DFT results

K2Zn(H2P2O7)2·2H2O (P-1) / r²SCAN / C44 12.2 GPa / C55 8.2 GPa / C66 9.4 GPa / C14 0.3 GPa / C15 2.6 GPa / C16 6.3 GPa
KTlRhF6 (P312) / HSE / calculated minimum direct energy gap 1.02 eV
NbBO4 (I-4) / r²SCAN shifted to the HSE06 gap / photon energy at which the direct absorption coefficient reaches 1 μm⁻¹ 6.21 eV / calculated absorption onset energy minus bandgap 0.14 eV / photon energy at which the direct absorption coefficient reaches 10 μm⁻¹ 6.23 eV / coefficient of direct absorption for 589 nm light 0.00 per μm / theoretical maximum power conversion efficiency of a 0.5 μm thick solar cell from direct absorption 0.0 %
RbURuO6 (Imma) / HSE / calculated minimum direct energy gap 2.16 eV
V3RhIr2 (P4/mmm) / r²SCAN / ε2^inter(3 eV) 27 / ε2^inter(5 eV) 11
Rb3BAsP (Cc) / r²SCAN+rVV10 shifted to the HSE06 gap / index of refraction at 589 nm for light polarized 51° from the c-axis 2.06 / n (E ∥ b, λ = 589 nm) 2.06 / refractive index n at 30° from [100] (λ = 589 nm) 3.02
BiMnIn2Se6 (C2/c) / r²SCAN+rVV10 / average partial charge on bismuth by Bader partitioning 1.18 e / average partial charge on manganese by Bader partitioning 1.21 e / average partial charge on indium by Bader partitioning 1.13 e / average partial charge on selenium by Bader partitioning -0.78 e
TlDyS2 (R-3m) / r²SCAN+rVV10 / average partial charge on thallium by Bader partitioning 0.62 e / average partial charge on dysprosium by Bader partitioning 1.95 e / average partial charge on sulfur by Bader partitioning -1.28 e
H2TeCl6 (C2/c) / r²SCAN+rVV10 / H–Cl nearest-neighbor distance 1.30 Å / Te–Cl nearest-neighbor distance 2.34 Å
Ta3C2 (P-3m1) / r²SCAN / real relative permittivity (n² − k²) at 633 nm 3.3 / dielectric loss factor ε″ at 633 nm wavelength 25
Nb4FeSi (I422) / r²SCAN / n(Nb 4d) per atom summed over filled states 4.3 / normalized first moment of the occupied Nb 4d projected density of states about EF -2.01 eV / n(Fe 3d) per atom summed over filled states 6.7 / normalized first moment of the occupied Fe 3d projected density of states about EF -2.40 eV / n(Si 3p) per atom summed over filled states 2.9 / normalized first moment of the occupied Si 3p projected density of states about EF -3.57 eV
TlFeIrO6 (P312) / r²SCAN+U / total magnetic moment per atom 0.00 μB per atom
SrIrAs (I4_1md) / r²SCAN / Ir–As nearest-neighbor distance 2.41 Å / Sr–Ir nearest-neighbor distance 3.16 Å
LaMg2Ag2In2 (R-3m) / r²SCAN / B0 58 GPa
Rb3PrTb2S6 (C2/m) / r²SCAN+rVV10 / m*h,a 0.65 m0 / hole effective mass along b 0.65 m0 / mh* (⊥ ab plane) 4.1 m0
K2AsBr5 (I4mm) / r²SCAN+rVV10 / electron effective mass in the ab plane 0.52 m0 / electron mass parallel to the c-axis 0.83 m0